First-principles data

Na$_6$TlTe$_2$ (space group P3m1, trigonal); r2SCAN+rVV10; total magnetic moment per atom 0.0 μ_B/atom